{"formula": "w-AlN", "case": "S substituting for N, charge 0, spin 1/2, about Cs symmetry, nucleus: Al with 4 N at 1.88 to 1.91 Å, 3.26 Å from the atom with the most spin", "xc": "DD-PBE0 on HSE06 geometries", "remark": "the isotropic part lacks core polarization", "isotropic hyperfine parameter a for ²⁷Al [MHz]": 47.0, "b(²⁷Al) = (A∥ − A_iso)/2 [MHz]": 1.44}
{"formula": "corundum (Al2O3)", "case": "Cd substituting for Al, charge +1, spin 1, about C3 symmetry, nucleus: Al with 6 O at 1.84 to 2.01 Å, 2.01 Å from the atom with the most spin", "xc": "HSE06", "remark": "the isotropic part lacks core polarization", "isotropic hyperfine parameter a for ²⁷Al [MHz]": -6.15, "b(²⁷Al) = (A∥ − A_iso)/2 [MHz]": 0.17}